At the r²SCAN level, LiSmCu2P2 [P-3m1] shows a formation energy per atom of -0.9 eV/atom. At the r2SCAN+U level, Fe13O14 [No. 148] shows a formation energy per atom of -1.5 eV/atom. According to r²SCAN, EuPtSi [No. 198] has a formation energy per atom of -1.1 eV/atom. At the r2SCAN+U level, Cs2LiMnO4 [No. 36] shows a formation energy per atom of -1.9 eV/atom. According to r²SCAN, BaAl(BO3)F2 (barium aluminum borate difluoride) [No. 190] has a formation energy per atom of -3.5 eV/atom. At the r²SCAN level, Ca2YBiO6 [No. 146] shows a formation energy per atom of -2.7 eV/atom. According to r²SCAN, InS (indium(II) sulfide) [No. 58] has a formation energy per atom of -0.7 eV/atom. Experiment gives it a formation enthalpy of -33 kcal/mol, or -0.716 eV/atom (298 K). According to r²SCAN, AgSO4·H2O [P-1] has a formation energy per atom of -1.0 eV/atom. According to r²SCAN, Ba3Sc2WO9 [P-3m1] has a formation energy per atom of -3.3 eV/atom. According to r2SCAN+rVV10, Sr2Ca2BiSbO [No. 107] has a formation energy per atom of -1.9 eV/atom. According to r²SCAN, Ba2MgO3 [No. 15] has a formation energy per atom of -2.8 eV/atom. At the r²SCAN level, CdSnF6 [No. 148] shows a formation energy per atom of -2.6 eV/atom. According to r²SCAN, RbZn4As3 [No. 123] has a formation energy per atom of -0.4 eV/atom. According to r²SCAN, PrB2C2 [No. 127] has a formation energy per atom of -0.5 eV/atom. According to r2SCAN+rVV10, Ce4As3 [No. 220] has a formation energy per atom of -1.5 eV/atom. According to r2SCAN+U, Ca2Mn2O5 [No. 55] has a formation energy per atom of -2.6 eV/atom.